Formula & Space group & Case & Method & Remark & Result \\
\hline
L12 VPd$_{3}$ & - & - & optB86b-vdW & - & total magnetic moment per atom 0.31 μB/atom \\
tetragonal CuGaSiSe$_{4}$ & I$\bar{4}$ & neutral copper vacancy, 35-atom supercell & r2SCAN & - & average nearest-neighbor outward relaxation at the defect site -0.112 angstrom; max. displacement of host atoms 0.137 angstrom \\
Au2SiTe4 & I-42m & - & r²SCAN+SOC & - & mean density of states in a window of roughly ±0.2 eV centred on E$_{F}$ 0.581 states/eV per atom \\
monoclinic MgCoZn$_{12}$ & C2/m & (110) facet, 11.7 Å thick & HISS & - & vacuum work function 4.35 eV \\
tetragonal ordered CuIn$_{0.5}$Al$_{0.5}$S$_{2}$ & I$\bar{4}$2m & - & PET-MAD-S 1.6 (machine-learned potential) & - & K$_{0}$ 76 GPa \\
As$_{2}$S$_{2}$Se & - & two-dimensional (2D) nanosheet & mBEEF & - & ionization potential 6.19 eV \\
Na2Lu2S3O & C2 & - & HSE06 & doubtful: the cell's symmetry or starting geometry may have kept it from a lower structure & volumetric mass density 5.409 g/cc; nearest-neighbor distance averaged over all atoms 2.506 angstrom; average nearest-neighbor distance around O (CN = 5) 2.561 angstrom; average nearest-neighbor distance around S (CN = 5) 2.684 angstrom \\
rhombohedral BaCaPtAl & R3m & lanthanum at the barium position, site fraction 1/7 & r2SCAN & - & a-axis length 4.369 angstrom; c-axis lattice parameter 24.35 angstrom; average of the 6 shortest interatomic distances from the doping site 3.109 angstrom; change in average atomic volume -0.710 % \\
Ti2CuAl3 & P63/mmc & - & HSE06 & - & mean density of states in a window of roughly ±0.4 eV centred on E$_{F}$ 0.369 states/eV per atom; DOS spin polarization near E$_{F}$ -35.90 %; highest spin magnetic moment among all atomic sites 0.814 Bohr magnetons \\
orthorhombic YScAg$_{4}$ & Cmmm & neutral silver vacancy (next to 5 Ag, 2 Sc and 3 Y), 36-atom supercell & r2SCAN & - & mean density of states in a window of roughly ±0.4 eV centred on E$_{F}$ 0.427 states/eV per atom \\
AuSr2N & R-3m & - & vdW-DF2 & doubtful & reciprocal of the direction-averaged inverse hole effective mass 1.325 m_0 \\
tetragonal Sr$_{2}$YCu$_{3}$O$_{6}$ & P4/mmm & (101) facet, 7.1 Å thick & PBEsol & - & mean density of states in a window of roughly ±0.2 eV centred on E$_{F}$ 0.394 states/eV per atom \\
U2N3 & P-3m1 & Hf substituting for U, 1 in 12 & PBEsol & - & mean density of states in a window of roughly ±0.4 eV centred on E$_{F}$ 1.199 states/eV per atom; DOS spin polarization near E$_{F}$ 58.83 %; M$_{tot}$ per cell 15.94 Bohr magnetons; highest spin magnetic moment among all atomic sites 1.112 Bohr magnetons \\
In2PAs & Pmm2 & neutral In vacancy (site 1 of 5), 32-atom cell, from the pure elements & PBEsol & doubtful & formation energy 3.00 eV \\
Ti$_{3}$Ga & - & (111) slab, thickness ~9 Å, Zn replacing the outermost Ga atoms & WC & - & total magnetic moment per atom 0.09 μB/atom \\
monoclinic CaMgAsO$_{4}$F & C2/c & germanium at the arsenic position, site fraction 1/4 & HSE06 & - & a-axis length 6.763 angstrom; cell parameter along the b axis 9.029 angstrom; c-axis lattice parameter 7.152 angstrom; average of the 4 shortest interatomic distances from the doping site 1.749 angstrom; change in average atomic volume 0.956 % \\